* 2H-WSe₂, interstitial silicon atom (Siᵢ), chemical potentials referenced to the elemental phases: rev-vdW-DF2 with HSE06 band edges (remark: a lower state may be missing; not checked against measurements) energy of defect formation with the Fermi level at the gap centre 3.74 eV, lowest-formation-energy charge state at midgap 2 e
* amorphous InGaZnO4 of low density (5.24 g/cm³), O atom (bonded to 2 Ga and 1 Zn; 2.71 Å from the defect) at an O vacancy holding two H (charge +2; as one H on metal and a hydroxyl; the missing O was bonded to 2 Ga and 1 Zn; nearest metals Ga at 1.7 Å, Ga at 1.9 Å, In at 4.0 Å, Ga at 4.0 Å and Zn at 4.2 Å): DFT-r2SCAN (remark: such values missed their lab check; a learned potential made the glass) ¹⁷O quadrupole coupling C_Q (eQV_zz/h) 4.64 MHz, quadrupole asymmetry parameter η 0.80
* Mn substituting for Al at the (211) twin boundary in θ-CuAl2, 1.36 solute atoms/nm²: PBEsol + Landauer transport (remark: the same calculation in r2SCAN missed its lab check on pure metals' clean boundaries; may include another fault beside the boundary; what a magnetic solute adds depends strongly on the functional; may not be converged) spin-up resistance-area product 2.04 fΩ m², spin-down specific resistance 1.94 fΩ m²
* loss of one H atom from adsorbed CH₂CHC(C)O to the Ru(101̄5) surface, leaving CHCHC(C)O* and H*: harmonic transition-state theory on optB88-vdW//rev-vdW-DF2 (remark: the same calculation in rev-vdW-DF2 missed its lab check on barriers) log10 of the forward rate constant in s⁻¹ at 200 °C 3.9, log10 of the forward rate constant in s⁻¹ at 300 °C 5.5, log10 of the forward rate constant in s⁻¹ at 400 °C 6.6, 300 °C reverse rate constant per site at unit coverages, log10(k/s⁻¹) 5.9
* hydrolytic cleavage in water of the silicon–fluorine bond on a halogen-etched silicon surface modeled as a Si(SiH₃)₃–F cluster, extra explicit H2O: 3, medium: pure water, mechanism: associative: PBE0-D3(BJ)/SMD//B3LYP-D4 (remark: this method missed its lab check; the change with temperature is unreliable) log10 of the reaction rate per bond in 1/s from the Eyring equation for pure water at 80 °C 0.5, log10 of the reaction rate per bond in 1/s from the Eyring equation for pure water at 160 °C 1.1
* Pca2_1 Hf₀.₅Zr₀.₅O₂:(Y,Ge) with 12.5% Y and 6.25% Ge on the cation sublattice and 3.12% charge-compensating V_O on the O sublattice, cell and ions relaxed to zero stress, single Hf₁₃Zr₁₃Y₄Ge₂O₆₂ SQS cell, single-domain state, 1 along the long axis, 3 along P measured from the fluorite phase: r2SCAN+rVV10 (remark: not checked against measurements) elastic constant C11 327 GPa, elastic constant C22 369 GPa, elastic constant C33 357 GPa, elastic constant C23 120 GPa, elastic constant C13 101 GPa, elastic constant C12 127 GPa
* bcc W(110) / 4 atomic planes of W2N (fcc metal with ordered N in half of its octahedral holes)(001) / bcc W(110) junction, stack listed bottom to top, 8:3:8 surface unit cells, maximum strain 3%, twist between close-packed rows of successive crystals 8° then 8°: PBEsol + Landauer transport (remark: the same calculation in r2SCAN missed its lab check on sharp joins of pure metals; an idealized interface; a layer is distorted or partly rebuilt; a lower structure may exist) AR 2.42 fΩ m², ⟨R⟩, average electron reflection probability 68.5 %, Landauer G/A 0.2833 ×10¹⁵ S/m²
* amorphous 2:2:1 indium-gallium-zinc oxide, Ga atom (bonded to 4 O; 3.33 Å from the defect) at interstitial H (charge -1; as H on metal; nearest metals In at 1.8 Å, Ga at 2.7 Å, In at 2.9 Å, Ga at 3.3 Å and Ga at 3.7 Å): DFT-r2SCAN (remark: such values missed their lab check; a learned potential made the glass; usually not the lowest form at this charge; includes a lasting rearrangement of the glass) ⁷¹Ga NMR quadrupolar coupling parameter C_Q 13.4 MHz, quadrupole asymmetry parameter η 0.41
* elementary step Ti(HBr)NBr* → TiNBr* + HBr* on TiN(100) with mixed N/Ti termination: rev-vdW-DF2 (remark: this method missed its lab check; freeing the products takes more than this barrier; the barrier may be far too high, as the path may not begin at the reactant's lowest pose; only an estimate, as no saddle converged; a reactant or product has no intact minimum) barrier height from the adsorbed reactant to the transition state 0.25 eV
* α-cristobalite SiO₂(101) slab terminated by 4.9 single Si–OH groups per nm² of surface, etch step (*O)3SiH + HCl(g) → (*O)2SiHCl + *OH (HCl breaking the Si-O back bond), computational cell spanning 1.63 nm² in the surface plane: r2SCAN+rVV10 μ⊥(products adsorbed) − μ⊥(initial surface) per cell, positive toward the vacuum 0.02 e Å
* gas-phase dissociative electron attachment e⁻ + Ir(NMe2) → Ir + NMe2⁻: B2GP-PLYP-D3(BJ)//ωB97X-D3(BJ) (remark: not checked against measurements) thermochemical threshold Eth(0 K) 2.48 eV
* monoclinic HfO2 (space group P21/c), interstitial K: DFT-r2SCAN (remark: this charge state isn't settled) nearest-neighbour distance dNN of K (neighbour: O), charge 0 2.25 Å, nearest-neighbour distance dNN of K (neighbour: O), charge -1 2.25 Å
* the gas-phase reaction BMeF2 → BF2 + Me: a collision-limit estimate on CCSD(T)//PBE0-D3(BJ) (remark: not checked against measurements) log10 k∞ (s⁻¹), upper bound, 200 °C -32.2, log10 k∞ (s⁻¹), upper bound, 300 °C -23.4, log10 k∞ (s⁻¹), upper bound, 400 °C -17.2
* wurtzite ZnO, hydrogen-magnesium pair (Hᵢ–Mg(Zn)), charge state +1: DFT-r2SCAN (remark: such values missed their lab check) initial-state O 1s BE shift vs. pristine bulk (one atom, 0.9 Å from defect center) 1.56 eV, O 1s ΔBE (initial state, defective minus perfect crystal, 2-atom average at 2.5 Å from the defect center) 0.11 eV, oxygen 1s initial-state core-level shift (CLS) in binding energy with respect to the pristine crystal, for the one atom with the lower value among 2 inequivalent types 2.8 Å from the center of the defect 0.09 eV, O 1s BE shift vs. defect-free bulk in the initial-state approximation (single atom 2.8 Å from the defect centre, higher-valued of 2 environments at this distance) 0.55 eV, O 1s ΔBE (initial state, defective minus perfect crystal, 2-atom average at 3.5 Å from the defect center) 0.58 eV, O 1s ΔBE (initial state, defective minus perfect crystal, 2-atom average at 4.0 Å from the defect center) 0.40 eV
* corundum-type Ga₂O₃, zinc on the gallium site (Zn(Ga)), defects of charge -1 at 1×10²⁰ cm⁻³, no scattering by free electrons or holes, mean over crystal directions: HSE06 (partly with r2SCAN force constants) + T-matrix and Boltzmann transport (remark: the same calculation in r2SCAN missed its lab check on dopants that give free carriers; the defect's scattering is probably a little low) lattice thermal conductivity κL at 300 K for a boundary mean free path of 20 nm 5.56 W m⁻¹ K⁻¹, lattice thermal conductivity κL at 300 K for a boundary mean free path of 100 nm 8.45 W m⁻¹ K⁻¹, lattice thermal conductivity κL at 300 K for a boundary mean free path of 1000 nm 12.2 W m⁻¹ K⁻¹
* gas-phase negative ion formation via e⁻ + SO₂Br → SO₂ + Br⁻: PBE0-D3(BJ)//ωB97X-D3(BJ) (remark: not checked against measurements) thermochemical threshold Eth(0 K) -2.94 eV
* dissociative electron ionisation of an isolated IrBr(CO)₂ molecule into IrBr(CO)⁺, neutral CO and 2 outgoing electrons: B2GP-PLYP-D3(BJ)//ωB97X-D3(BJ) (remark: not checked against measurements) thermochemical threshold Eth(0 K) 11.80 eV
* O vacancy with added S near the amorphous HfO₂/amorphous InGaZn₄O₇ interface, z = 0.6 Å into amorphous InGaZn₄O₇, with z = 0 at interface 1: DFT-HSE06 (remark: one site in one model) spin-only total magnetic moment of the supercell, charge state +2 0.00 μ_B, shortest bond length of the S atom, to O, charge state +2 1.678 Å, Q(S) from IAO analysis, charge state +2 0.10 e
* 2H-AlN, carbon on the nitrogen site (C(N)), 1E20 defects/cc, defect charge -1, free-carrier scattering off: HSE06 (partly with r2SCAN force constants) + T-matrix and Boltzmann transport (remark: the same calculation in r2SCAN missed its lab check on dopants that give free carriers; the defect's scattering is probably a little low; the change in the bonds probably reaches beyond the atoms calculated) average inverse phonon lifetime due to defects at 2 THz 0.046 ns⁻¹, average inverse phonon lifetime due to defects at 3 THz 0.28 ns⁻¹, average inverse phonon lifetime due to defects at 4 THz 1.0 ns⁻¹, average inverse phonon lifetime due to defects at 6 THz 9.2 ns⁻¹, average inverse phonon lifetime due to defects at 8 THz 26 ns⁻¹, average inverse phonon lifetime due to defects at 12 THz 11 ns⁻¹
* W_3/ML-MoSe₂ (ML = monolayer), non-reacted adsorption configuration: DFT-PBEsol (remark: the same calculation in r2SCAN+rVV10 missed its lab check; rests on an intact structure that is metastable against reacting with the surface; the flat form isn't level) energy of the heaped or upright form less the flat-lying form 0.14 eV
* palladinite (PdO), structure optimized with r2SCAN: LAK (remark: it has a gap, or nearly one, in some functional, so may be no metal) ρ₀λ product along a (constant mean free path approximation) 84.9 ×10⁻¹⁶ Ω m², ρ₀λ product along c (constant mean free path approximation) 116 ×10⁻¹⁶ Ω m², resistivity-mean free path product ρλ in the constant-λ approximation (from the orientationally averaged conductivity) 93.3 ×10⁻¹⁶ Ω m²
* splitting of Si(CH₃)₂F–OSiH₃ (a cluster mimicking low-k organosilica) at the Si–O bond by OH⁻ under aqueous conditions, plus 3 explicit H2O, etchant conc. 1 M, proceeding associatively: LC-ωPBE-D3(BJ)/SMD//B3LYP-D4 (remark: this method missed its lab check; the change with temperature is unreliable) log10 of the Eyring rate constant per bond (s⁻¹) at 80 °C and 1 M etchant 2.9
* amorphous 5:1:3 indium-gallium-zinc oxide, O atom (of a hydroxyl; neighbours Zn at 2.02 Å (which has 4 O), In at 2.30 Å (5 O), In at 2.55 Å (6 O); H at 0.975 Å; 0.97 Å from the defect) at interstitial H (charge -1; as a hydroxyl; nearest metals Zn at 2.6 Å, In at 2.6 Å, Zn at 3.0 Å, In at 3.0 Å and In at 3.2 Å): DFT-r2SCAN (remark: such values missed their lab check; a learned potential made the glass; it may ionize in a larger cell; metals trap two of the electrons, and in HSE06 such forms are almost never as stable as charge +1; includes a lasting rearrangement of the glass) ¹⁷O quadrupole coupling C_Q (eQV_zz/h) -5.77 MHz, quadrupole asymmetry parameter η 0.38
* free pair of neutral barium and bismuth atoms, state: lowest found, energy reference: free atoms: scalar-relativistic Hartree-Fock (remark: not checked against measurements; lacks spin-orbit coupling, which matters here) interaction energy at a separation of 1.2 Å 187.2 eV, interaction energy at a separation of 1.3 Å 130.5 eV, interaction energy at a separation of 1.4 Å 92.38 eV, interaction energy at a separation of 1.5 Å 65.97 eV, interaction energy at a separation of 1.6 Å 47.32 eV, interaction energy at a separation of 1.8 Å 24.51 eV